Calculations on monoclinic zirconium tungsten titanium telluride Zr2WTiTe8 (space group C2/m) (biaxially strained by -1.5% in the (100) plane) with DFT-LDA yield an electronic DOS in a window of about ±0.4 eV centered on the Fermi energy of 0.568 states/eV per atom.
With MVS, we obtain for orthorhombic zirconium ruthenium silicide ZrRuSi (space group Ima2) an electronic DOS in a window of about ±0.4 eV centered on the Fermi energy of 0.389 states/eV per atom.
Calculations on cubic vanadium iron rhodium silicide V4Fe7RhSi4 (space group P-43m) with DFT-LDA yield an electronic DOS in a window of about ±0.4 eV centered on the Fermi energy of 1.096 states/eV per atom, a spin polarization ratio near the Fermi energy of 38.95 % and a highest spin magnetic moment among all atomic sites of 0.705 μ_B.
With AM05, we obtain for tetragonal iron nickel zinc carbide Fe2NiZnC (space group P4/mmm) (magnetic moments in a 120° spiral) an electronic DOS in a window of about ±0.4 eV centered on the Fermi energy of 0.871 states/eV per atom, a highest spin magnetic moment among all atomic sites of 1.419 μ_B and an energy referenced to the calculation started from parallel spins of 21.79 meV per Fe atom.